Ca2Mg3ZnIn (P-1) was studied in PET-MAD-S 1.6 (machine-learned potential), where its aggregate shear-wave velocity VS equals 2.496 km s⁻¹ and its elastic Debye temperature θD equals 279.8 K. A neutral Cu-on-Sn antisite in BaCuSn (P-6m2) (24-atom cell) was studied in r²SCAN+SOC, where its D(E) averaged from about 0.4 eV below to about 0.4 eV above EF equals 0.570 states/eV per atom. Within DFT (LDA), the (110) Sc2SbTe surface (P4/mmm) (14.5 Å slab) is found to have a workfunction of 4.0 eV. As substituting for S (site 2 of 6) in W2S3Te (P3m1) (1 in 18) was studied in PET-OMAD-S+D3(BJ) (machine-learned potential), where its substitution energy equals 1.6 eV.